Calculated properties

Calculations on an In atom (bonded to 6 O at 2.03 to 2.37 Å; 3.2 Å from the defect's centre; 1.8 Å into the amorphous InGaZnO4 from the interface) at a Ga vacancy with added H (charge -2; 3.0 Å into the amorphous InGaZnO4 from the interface) in a stack of amorphous SiO2 on amorphous InGaZnO4 with PBEsol ΔSCF on HSE06 geometries (remark: atoms' shifts narrowly missed their lab check; one small model of the interface; includes a wider rearrangement of the stack) yield a core-level In 3d binding-energy shift (relative to the mean line inside the amorphous InGaZnO4 without the defect) of -0.32 eV, an initial-state part of the In 3d shift (relative to the mean line inside the amorphous InGaZnO4 without the defect) of -0.44 eV and a final-state (screening) part of the In 3d shift (relative to the mean line inside the amorphous InGaZnO4 without the defect) of 0.12 eV.
With r2SCAN ΔSCF, we obtain for an In atom (with a share of the trapped electrons; neighbours O at 2.11, 2.21, 2.27 and 2.52 Å; nearest metal In at 2.86 Å; 1.65 Å from the defect) at an O vacancy (charge 0; the missing O was bonded to 3 In and 1 Zn; nearest metals In at 1.6 Å, Zn at 1.8 Å, In at 2.0 Å, In at 2.9 Å and In at 3.7 Å) in indium zinc oxide (amorphous, 2 In per 1 Zn) (remark: not checked against measurements; a learned potential made the glass; includes a lasting rearrangement of the glass) a core-level In 3d binding-energy shift (relative to its element's mean in the defect-free film) of -0.06 eV.
Calculations on an In atom (neighbours O at 2.04, 2.09, 2.15 and 2.16 Å; H at 1.86 Å; nearest metal Ga at 3.15 Å; 1.86 Å from the defect) at interstitial H (charge -1; as H on metal; nearest metals In at 1.9 Å, In at 2.0 Å, In at 2.7 Å, In at 2.9 Å and In at 3.5 Å) in a-In–Ga–Zn–O with cation ratio In:Ga:Zn = 4:1:1 with HSE06 ΔSCF on r2SCAN geometries (remark: not checked against measurements; a learned potential made the glass; usually not the lowest form at this charge; without the cell's charged background, about 0.2 eV higher per unit of positive charge) yield a core-level In 3d binding-energy shift (relative to its element's mean in the defect-free film) of -0.06 eV.
With r2SCAN ΔSCF, we obtain for an In atom (with a share of the trapped electrons; neighbours O at 2.09, 2.22, 2.28 and 2.32 Å; nearest metal In at 2.69 Å; 5.01 Å from the defect) at interstitial H (charge -1; as a hydroxyl; nearest metals Ga at 2.4 Å, Ga at 2.6 Å, In at 2.7 Å, Ga at 2.9 Å and In at 2.9 Å) in indium gallium oxide (amorphous, 1 In per 2 Ga) (remark: not checked against measurements; a learned potential made the glass; metals trap two of the electrons, and in HSE06 such forms are almost never as stable as charge +1; includes a lasting rearrangement of the glass; without the cell's charged background, about 0.2 eV higher per unit of positive charge) a core-level In 3d binding-energy shift (relative to its element's mean in the defect-free film) of -0.31 eV.